First-principles data

With HSE03, we obtain for IrRh (I4₁/amd, no. 141) an electronic density of states near the Fermi level (within about 0.2 eV) of 0.854 states/eV per atom and an avg. Fermi velocity vF of 6.094 10⁵ m/s.
With r2SCAN meta-GGA, we obtain for hexagonal perovskite Ba₅Ta₄O₁₅ ((0001) biaxial strain, ε = +2%) a unit-cell parameter a of 5.916 Å, a lattice parameter c of 11.68 Å, a density of 7.740 g/cm^3, a mean nearest-neighbour distance of 2.104 Å, a shortest center-to-vertex distance in the Ba coordination polyhedron of 2.696 Å and a maximum distance from Ba to its first-shell neighbors of 3.007 Å. Measurements on unstrained Ba5Ta4O15 (5H, P-3m1) find a = 5.776, c = 11.82 Å.
Calculations on Zr2BiSb (R3m) (-0.75% uniaxial strain along [0001]) with r2SCAN meta-GGA yield a mean strain normal to the load axis of 0.332 %.
Calculations on LaPd2Au (P4/mmm) with PET-OMAD-S (machine-learned potential) yield a volume of 19.1 A^3/atom.
With MACE-MPA-0 (machine-learned potential), we obtain for MgSc₂ZrN₄ (I4̄2m, no. 121) a lowest zone-center optical phonon frequency (negative if imaginary) of 192.5 cm⁻¹.
Calculations on Y₃AuZn₂ (P4/mmm, no. 123) with r2SCAN meta-GGA yield a resistivity ρ at 300 K of 45.2 uOhm cm.
Calculations on Be₃Hg₅S₆Se₂ (P3m1, no. 156) with MACE-MPA-0 (machine-learned potential) yield a volume of 22.7 A^3/atom.
With vdW-DF2, we obtain for Sn₄Te₄SeS (P2/m, no. 10) (remark: doubtful: this method may have relaxed the cell to another structure than the given one) a B0 of 26 GPa.
Calculations on MgHg₂Zn₃Se₆ (P3m1, no. 156) with r2SCAN meta-GGA yield an electron effective mass m* of 0.08 m0.
With TPSSh, we obtain for RbGaGeCl₆ (P312, no. 149) a theoretical VBM–CBM gap of 3.72 eV.
With PET-OMAD-S (machine-learned potential), we obtain for MgZnSi2Sb2P2 (C2) a G_VRH of 28.46 GPa, an E_Hill of 73.83 GPa, a highest zone-center phonon frequency of the computed cell of 432.3 cm⁻¹, a mixing enthalpy with respect to I4̄ MgZnSi₂P₄ and I4̄ MgZnSi₂Sb₄ of 48.33 meV/atom, a Poisson's ratio (Voigt–Reuss–Hill average) of 0.297 and a polycrystalline longitudinal sound velocity of 4.981 km s⁻¹.
With r2SCAN meta-GGA, we obtain for KCaBiI₆ (P312, no. 149) ((0001) biaxial strain, ε = +1.6%) a theoretical minimum direct energy gap of 3.217 eV.
Calculations on In₅N₂PAs₂ (R3m, no. 160) ((0001) biaxial strain, ε = +2.4%) with DFT (PBEsol) yield a lowest zone-center optical phonon frequency (negative if imaginary) of 32.31 cm⁻¹.
Calculations on Pb₄Hg₂Se₅Te (P3̄m1, no. 164) with DFT (PBEsol) yield a volume of 27.2 A^3/atom.
Calculations on Ir₂NiCoAl₄ (Cmmm, no. 65) with r2SCAN+rVV10 yield a formation energy per atom of -0.80 eV/atom.
With HSE06 hybrid DFT, we obtain for LuNbO₄ (F4̄3m, no. 216) a B0 of 72 GPa.
Calculations on GeSi₆C (P3m1, no. 156) ((0001) biaxial strain, ε = +1%) with r2SCAN meta-GGA yield an electronic density of states near the Fermi level (within about 0.2 eV) of 0.058 states/eV per atom, a total energy per atom referenced to zero strain of 2.526 meV/atom and an average in-plane normal stress (+ tensile, − compressive) of 2.235 GPa.
With r2SCAN meta-GGA, we obtain for Mg₈Ir₂MnCu (P422, no. 89) (remark: not the ground state) a magnetic moment of 0.38 μB/atom.
Calculations on ZnHgTe₂ (P3m1, no. 156) (+3% biaxial strain in (112̄0), no Poisson relaxation) with WC yield a theoretical VBM–CBM gap of 0.00 eV.
With r2SCAN meta-GGA, we obtain for Li₂MgZnN₂ (R3m, no. 160) a hole effective mass (harmonic mean over directions) of 0.513 m0.
With BEEF-vdW, we obtain for V4InGaC2 (P-6m2) a volume of 12.8 A^3/atom.
With HSEsol, we obtain for Fe₇Ni (Im3̄m, no. 229) (remark: without LO-TO splitting) a top zone-centre optical mode of 301 cm⁻¹.
With LC-ωPBE, we obtain for wurtzite CdS (+1% uniaxial strain parallel to [0001]) a theoretical VBM–CBM gap of 7.02 eV. Experiment gives unstrained CdS (P63mc) a band gap of 2.4 eV (bulk).
Calculations on MgMn2Hg2Te5 (Imm2) with AM05+U (remark: not the ground state) yield a magnetic moment of 1.00 μB/atom.